When ordered BaGe0.5Si1.5 (Pnma) is calculated with r2SCAN, the volume is 29.7 Å³/atom.

We ran r2SCAN on Sr3Nb4O12 (Pnma) and found that its volume is 13.4 Å³/atom.